DFT results

A-type lanthanum(III) oxide, substitutional C impurity at the La site (C_{La}), charge +3, spin 1, about C1 symmetry, nucleus: La with 7 O at 2.32 to 2.70 Å, 2.7 Å from the atom with the most spin by PBEsol on HSE06 geometries (remark: a lower, rearranged state exists; not fully relaxed; the isotropic part lacks core polarization) -> ¹³⁹La Fermi contact hyperfine coupling -13.4 MHz, b(¹³⁹La) (A∥ = a_iso + 2b) 12.7 MHz